DFT results

At the HSE06 level, Ni_{Hf} in monoclinic hafnium dioxide (q = -2, spin state 2S = 2) shows a d(Ni–O) for the 7th nearest O atom of 2.69 angstrom and a bond-stretching force constant k between Ni and its 7th closest O atom of -0.8 eV/Å².